We ran ωB97M-V/SMD//B3LYP-D4 on the aqueous cleavage of the Si-B bond of Si(OH)3-BH3⁻ (a cluster model of boron-doped silicon) by HF2⁻ (3 additional explicit water molecules, 1 M etchant, direct pathway without adduct formation) (remark: this method missed its lab check; the change with temperature is unreliable; continuum solvation is poor at so high a charge) and found that its activation free energy at 80 °C (largest rise from the reactants or any earlier minimum) is 117.6 kJ mol⁻¹ and its log10 k (Eyring, per bond, k in s⁻¹, 80 °C, 1 M etchant) is -4.5.